crystal & symmetry & method & result \\
\hline
protactinium copper phosphide (PaCuP$_{2}$) & I4/mmm, tetragonal & r2SCAN meta-GGA & mean interband ε″ (800–2500 nm) 24 \\
Pd5In2Ga & Pbam & r2SCAN meta-GGA & ε$_{2}$ at 3 eV excluding the intraband (Drude) term 9.0; ε$_{2}$ at 5 eV excluding the intraband (Drude) term 6.4 \\
Sr$_{2}$PdPt$_{2}$ intermetallic & Immm, orthorhombic & r2SCAN meta-GGA & position of the reflectivity dip 550 nm; dip reflectance 40 % \\
lithium strontium scandium fluoride (LiSrScF$_{6}$) & P$\bar{3}$1c, trigonal & r2SCAN meta-GGA & Sc 3d orbital occupancy per atom 1.0; DOS-weighted average of E − E$_{VBM}$ over occupied Sc 3d states -1.64 eV; F 2p orbital occupancy per atom 5.7; DOS-weighted average of E − E$_{VBM}$ over occupied F 2p states -0.90 eV \\
Y$_{3}$Rh$_{2}$Cu intermetallic & P4/mmm, tetragonal & r2SCAN meta-GGA & g(E$_{F}$) 0.62 per eV per atom \\
Mg$_{5}$Pd$_{4}$Ga intermetallic & P4/mmm, tetragonal & r2SCAN meta-GGA & volume-normalised absorption cross-section of a small spherical particle in water over 400–700 nm 23 μm²/μm³; volume-normalised absorption cross-section of a small spherical particle in water over 700–1350 nm 2.6 μm²/μm³ \\
scandium titanium tin carbide (Sc$_{2}$TiSnC) & P4/mmm, tetragonal & r2SCAN meta-GGA & CIE L* 73; a* 2; yellowness (b*) -2; chroma (C*$_{ab}$) 2 \\
Ba$_{6}$Pd$_{2}$Ag intermetallic & P$\bar{3}$1m, trigonal & r2SCAN meta-GGA & Ba 5p orbital occupancy per atom 6.0; barycentre of the filled part of the Ba 5p band referenced to the Fermi energy -14.43 eV; Pd 4d orbital occupancy per atom 9.7; barycentre of the filled part of the Pd 4d band referenced to the Fermi energy -2.94 eV; Ag 4d orbital occupancy per atom 9.9; barycentre of the filled part of the Ag 4d band referenced to the Fermi energy -5.00 eV \\
lanthanum cobalt ruthenium oxide (La$_{2}$CoRuO$_{6}$) & P2$_{1}$/c, monoclinic & r²SCAN+U & E(VB) − E(VB−1) in the spin channel of the valence-band maximum 0.50 eV \\
WGeAs & C2/m, monoclinic & r2SCAN meta-GGA & solar absorptance of an opaque sample 54 %; T$_{vis}$ of a 10 nm film 23 %; energy width ΔE of the hyperbolic window 0.00 eV; mean interband ε″ (800–2500 nm) 15 \\
calcium rhodium aluminum silicide (CaRhAlSi$_{2}$) & I$\bar{4}$m2, tetragonal & r2SCAN meta-GGA & ε$_{2}$ at 3 eV excluding the intraband (Drude) term 13; ε$_{2}$ at 5 eV excluding the intraband (Drude) term 8.5 \\
Zr3N & R-3c & r2SCAN meta-GGA & computed band gap 0.00 eV \\
ScPtGa intermetallic & Pnma, orthorhombic & r2SCAN meta-GGA & electric field gradient V$_{zz}$ at Sc 0.92 ×10²¹ V/m²; asymmetry parameter of the electric field gradient at Sc 0.81; magnitude of e²qQ/h at the Sc site 4.89 MHz; maximum scandium nuclear quadrupole resonance (NQR) frequency 0.974 MHz; electric field gradient V$_{zz}$ at Ga 10.5 ×10²¹ V/m²; asymmetry parameter of the electric field gradient at Ga 0.09 \\
barium zinc aluminum silicide (BaZnAlSi$_{2}$) & I$\bar{4}$m2, tetragonal & r2SCAN meta-GGA & electric field gradient V$_{zz}$ at Si 2.61 ×10²¹ V/m²; asymmetry parameter of the electric field gradient at Si 0.16 \\
Ag$_{3}$Te$_{2}$S & Cmcm, orthorhombic & r²SCAN+rVV10 & Bader partial charge averaged over Ag sites 0.26 e; Bader partial charge averaged over Te sites -0.04 e; Bader partial charge averaged over S sites -0.71 e \\
Ni3SnSe4 & C2 & r2SCAN meta-GGA & ρλ along the worst axis 146 ×10⁻¹⁶ Ω m² \\